DFT results

F-terminated Si(110) (one F per surface Si atom), etch step (*Si)(*SiF)SiF2 + HCl(g) → (*Si)SiClF2 + *SiHF (HCl breaking the Si-Si chain bond; once the site has reacted with 1 F2), 1.25 nm² supercell; RPBE//r²SCAN+rVV10 (remark: r2SCAN+rVV10 missed its lab check on barriers); activation energy from the adsorbed state: 1.76 eV; E_TS (relative to separated reactants): 1.85 eV; energy barrier for the reverse reaction: 1.32 eV; overall energy barrier (largest rise from any state to a later one): 1.85 eV
amorphous Si2N2O surface with 1.7 NH2/nm², 3.4 OH/nm² and 3.4 NH/nm², etch step (*N)(*O)2SiF + HF(g) → (*N)(*O)SiF2 + *OH (HF breaking the Si-O back bond), at the Si initially bonded to F (1.59 Å), O (1.62 Å), O (1.62 Å) and N (1.70 Å), breaking its 1.62 Å bond, 1.18 nm² cell; rev-vdW-DF2//r²SCAN+rVV10 (remark: r2SCAN+rVV10 missed its lab check on barriers; a higher saddle may lie on the way; its edge-sharing tetrahedra may be unusually reactive; one patch of a glass that a learned potential made; one site of one small amorphous model; the surface is metastable, as it has a lower form); activation energy from the adsorbed state: 1.09 eV; E_TS (relative to separated reactants): 0.31 eV; energy barrier for the reverse reaction: 0.64 eV
otherwise clean 2×2 reconstruction of the GaAs(111)A face, reaction H2(g) + CH3* → H* + CH4(g) (exchange with a surface group; the molecule's H atom bonds to the surface group's C atom, and the rest of the molecule stays on the surface) at a surface Ga atom, neighbouring As atom carrying H, lateral cell area 1.66 nm²; HSE06-D3(BJ)//r²SCAN+rVV10 (remark: not checked against measurements); activation energy from the adsorbed state: 1.49 eV; TS energy vs. separated reactants: 1.41 eV; reverse barrier from the adsorbed products: 1.93 eV; ΔE‡_overall, largest rise from any state to a subsequent one, desorption step included: 1.49 eV
rutile TiO2(110), clean surface, reaction NH3 → NH2* + H* (dissociative adsorption), surface cell area 1.15 nm²; RPBE//r²SCAN+rVV10 (remark: r2SCAN+rVV10 missed its lab check on barriers; sensitive to the slab's thickness); activation energy from the adsorbed state: 0.85 eV; TS energy vs. separated reactants: 0.15 eV; activation energy for the back reaction: 0.09 eV
amorphous HfF4, ligand transfer F* + CCl4 → Cl* + CFCl3, which hands Cl to a top Hf atom (originally bonded to 6 F), 1.39 nm² cell; r²SCAN+rVV10 (remark: this method missed its lab check on barriers; one site of one small amorphous model; the saddle may be that of another motion); activation energy from the adsorbed state: 0.48 eV; E_TS relative to the separated reactants: -0.01 eV; reverse barrier from the adsorbed products: 0.31 eV; max_(i<j) (E_j − E_i) along the reaction path, including desorption: 0.48 eV
LaCl3(10-10), ligand transfer Cl* + Hhfac → hfac* + HCl, which hands hfac to a top La atom (originally bonded to 8 Cl), 1.96 nm² cell; RPBE//r²SCAN+rVV10 (remark: r2SCAN+rVV10 missed its lab check on barriers); activation energy from the adsorbed state: 0.44 eV; E_TS relative to the separated reactants: 0.70 eV; reverse barrier from the adsorbed products: 0.29 eV; max_(i<j) (E_j − E_i) along the reaction path, including desorption: 0.70 eV
H-terminated Ge(111) (one H per surface Ge atom), etch step (*Ge)GeF3 + HCl(g) → *GeH + GeClF3(g) (HCl breaking the last Ge-Ge back bond; once the site has reacted with 2 HF), 1.25 nm² supercell; RPBE//r²SCAN+rVV10 (remark: r2SCAN+rVV10 missed its lab check on barriers); activation energy from the adsorbed state: 1.43 eV; E_TS (relative to separated reactants): 1.44 eV
bare rutile GeO2(110), etch step Cl2(g) → Cl (on 1 Ge) + Cl (on 1 O) (Cl2 breaking its Cl-Cl bond), 1.07 nm² cell; RPBE//r²SCAN+rVV10 (remark: not checked against measurements; sensitive to the slab's thickness); activation energy from the adsorbed state: 1.12 eV; E_TS (relative to separated reactants): 1.27 eV; energy barrier for the reverse reaction: 0.90 eV; overall energy barrier (largest rise from any state to a later one): 1.27 eV